Task: estimate the ωB97X-D3(BJ) result for the gas-phase protolysis SiCl4 + CH3CH2OH → SiCl3OCH2CH3 + HCl.
Answer: d(Si-Cl) for the reacting bond of reactant 1 2.02 Å, Mayer bond order (MBO) of the reactive Si–Cl bond in the first reactant 1.25, first reactant's Hirshfeld charge on silicon 0.34 e, d(H–O) of the reacting bond in the second reactant 0.96 Å and BO_Mayer(H–O) of the reacting bond in reactant 2 0.98

Task: estimate the ωB97X-D3(BJ) result for the gas-phase ligand-exchange reaction SiF₄ + BCl₃ → SiClF₃ + BCl₂F.
Answer: Si–Cl internuclear separation for the new bond in the first-listed product 2.00 Å, Mayer bond order of the first product's new silicon–chlorine bond 1.28, Hirshfeld atomic charge of silicon in product 1 0.59 e, interatomic distance R(B-F) of the newly created bond in the second product 1.32 Å, B–F Mayer bond order in the second product (new bond) 1.27 and Hirshfeld charge of the boron atom in the second product 0.25 e